the reaction SiH2N(C(CH3)(NCH3))(CH3)* → Me-amd* + SiH2* on Ru/Si-terminated CsCl-type RuSi(110) (Me-amd: N,N'-dimethylacetamidinate) was studied in optB88-vdW//rev-vdW-DF2 (remark: not checked against measurements), where its ΔE_rxn (species adsorbed separately) equals 0.40 eV.
Within r2SCAN+rVV10//rev-vdW-DF2, the reaction COOH* → CO2* + H* on Si-terminated IrSi(011) (axes b < a < c) (remark: not checked against measurements) is found to have a ΔE_rxn (species adsorbed separately) of -0.17 eV.